Crystal, Space group, Functional, Birefringence δ, RI, observed
Cu2MgGeTe4, No. 121, "r2SCAN, of the electrons alone, at long wavelengths", 0.329, 3.554, -
AgCdAlTe3, Cm, "HSEsol, of the electrons alone, at long wavelengths", 0.031, 2.715, -
AlSiTe3, No. 162, "r2SCAN, of the electrons alone, at long wavelengths", 0.820, 3.082, -
ordered AlSb0.5As0.5, No. 115, "HSEsol, of the electrons alone, at long wavelengths", 0.030, 3.042, -
rutile-type ZrO2, P42/mnm, "r2SCAN, of the electrons alone, at long wavelengths", 0.130, 2.161, "ZrO2 (baddeleyite, P21/c): size of the birefringence 0.07 (greatest minus least index); ZrO2 (phase not stated): refractive index 2.05 (at 525 nm, approximate, for 500-550 nm)"
ordered CdTe0.25S0.75, No. 31, "HSEsol, of the electrons alone, at long wavelengths", 0.032, 2.398, -
KHg2Cl5, P21/m, "r2SCAN, of the electrons alone, at long wavelengths", 0.133, 1.844, -
Fe15O16, No. 1, "HSE06, on the structure from r2SCAN+U, of the electrons alone, at long wavelengths", 0.251, 2.369, -
CsSbTeO6, No. 74, "r2SCANh, of the electrons alone, at long wavelengths", 0.005, 1.852, -
stannite-type Cu2ZnSiTe4, -, "r2SCAN, of the electrons alone, at long wavelengths", 0.141, 3.346, -
Ga2Si2O7, C2/c, "HSE06, of the electrons alone, at long wavelengths", 0.050, 1.699, -
Hf3Ni3Sb4, No. 220, "r2SCAN, of the electrons alone, at long wavelengths", 0.000, 5.301, -
zinc-blende gallium(III) phosphide, No. 216, "B3LYP, of the electrons alone, at long wavelengths", 0.000, 3.031, refractive index 3.2 (298 K)
Li4Mo3O8, No. 5, "HSE06, on the structure from r2SCAN+U, of the electrons alone, at long wavelengths", 0.765, 2.242, -
Rb2Zn3O4, C2/c, "r2SCAN, of the electrons alone, at long wavelengths", 0.040, 1.896, -
hexagonal gadolinium indate, -, "HSE06, on the structure from r2SCAN, of the electrons alone, at long wavelengths", 0.022, 1.974, -
calcium scandate, No. 62, "r2SCAN0, of the electrons alone, at long wavelengths", 0.060, 1.935, -
In2SnO5, Cmcm, "r2SCANh, of the electrons alone, at long wavelengths", 0.049, 1.917, -
ilmenite-type ZnGeO3, R-3, "r2SCAN, of the electrons alone, at long wavelengths", 0.043, 2.002, -